First-principles data

## Mo(110) surface with a 1/2 ML (2×1) oxygen overlayer in threefold sites, surface Mo atom (bonded to O and 10 Mo, and to O of the adsorbate; 1.1 Å below the adsorbate-free surface's top heavy atom) beside intact adsorbed acetylacetone (enol), surface concentration Γ = 0.89 nm⁻²
PBEsol ΔSCF on r2SCAN+rVV10 geometries results
remark: its lab check passed, but had no case like this; at best metastable, as a reacted form is lower
Mo 3d5/2 binding energy (referenced to the Fermi level, calibrated to one measured line): 228.20 eV
EB(Mo 3d5/2) − EB(substrate Mo 3d5/2): 0.31 eV